DFT results

compound, space group, method, result
C₂H₁₄N₂O₁₆P₄Sc₂, P2/c, r2SCAN+SOC, valence spin splitting 0.00 meV; valence spin splitting coefficient α 0.00 eV Å; conduction spin splitting 0.00 meV; conduction spin splitting coefficient α 0.00 eV Å
calcium chromate, Cmcm, r²SCAN, nearest neighbours (Cr–O) 1.64 Å; nearest neighbours (Ca–O) 2.35 Å
Li4Pt, I4/m, r²SCAN, permittivity at 633 nm (ε1) -12; permittivity at 633 nm (ε2) 8.0
Sc2PtSi2, P4/mbm, r²SCAN, field gradient Vzz (Sc) -2.02 ×10²¹ V/m²; field gradient's asymmetry (Sc) 0.31; quadrupole coupling size (Sc) 10.8 MHz; highest NQR line (Sc) 2.29 MHz; field gradient Vzz (Si) -2.52 ×10²¹ V/m²; field gradient's asymmetry (Si) 0.53
Ti₃InS₆, P3̄m1, r2SCAN+rVV10, mean Bader charge (In) 0.46 e; mean Bader charge (Ti) 1.83 e; mean Bader charge (S) -0.99 e
Cd₂SrK₂Se₄, C2/m, r2SCAN+rVV10 shifted to the HSE06 gap, theoretical onset above band gap 0.23 eV; onset of direct absorption at 10 per μm 3.53 eV; direct absorption at 589 nm 0.00 per μm; efficiency of an ideal solar cell 0.5 μm thick by direct absorption 15.5 %
WV₂Nb₆, P1̄, r²SCAN, volume 16.9 Å³ per atom
ZnAg, I4₁/amd, r²SCAN, nearest neighbours (Ag–Zn) 2.72 Å
SmCsP₄O₁₂, P2₁/c, r²SCAN, "electrons per atom (filled shells, Cs 5p) 6.0; band centre from the valence band top (filled shells, Cs 5p) -5.40 eV; electrons per atom (filled shells, Sm 5d) 1.1; band centre from the valence band top (filled shells, Sm 5d) -3.41 eV; electrons per atom (filled shells, P 3p) 1.1; band centre from the valence band top (filled shells, P 3p) -5.38 eV"
AgLiTe, F4̄3m, r²SCAN, mean Bader basin volume (Li) 4.2 Å³; mean Bader basin volume (Ag) 24.5 Å³; mean Bader basin volume (Te) 40.3 Å³
CaLa3Rh2Si6, P6/mmm, r²SCAN, quadrupole coupling size (La) 35.5 MHz; highest NQR line (La) 6.92 MHz; field gradient Vzz (Rh) 14.7 ×10²¹ V/m²; field gradient's asymmetry (Rh) 0.00; field gradient Vzz (Si) -1.49 ×10²¹ V/m²; field gradient's asymmetry (Si) 0.48
BaBF₅, Amm2, r²SCAN, density 4.20 g/cm³